{"formula": "AgZnTe2", "sg": "No. 122", "case": "under uniaxial strain of +3% in the [110] direction, other dimensions fixed", "xc": "PBEsol", "density of states within about 0.2 eV of the Fermi level [states/eV per atom]": 0.650, "energy relative to the unstrained cell [meV/atom]": 5.091, "uniaxial stress, positive in tension [GPa]": 1.984}
{"formula": "CdHg2ZnTe4", "sg": "No. 82", "case": "-1.6% equibiaxial strain in (001)", "xc": "HSE06", "theoretical smallest direct gap [eV]": 0.801, "energy relative to the unstrained cell [meV/atom]": 2.755, "mean in-plane stress, positive in tension [GPa]": -0.790}
{"formula": "ordered Sn3.5Si0.5Pb3", "sg": "No. 160", "xc": "r2SCAN", "density of states within about 0.4 eV of the Fermi level [states/eV per atom]": 0.185}
{"formula": "CuPN2", "sg": "I-42d", "case": "+1.6% biaxial strain in the (100) plane, other dimensions held", "xc": "GLLB-SC", "electron effective mass [electron masses]": 0.41}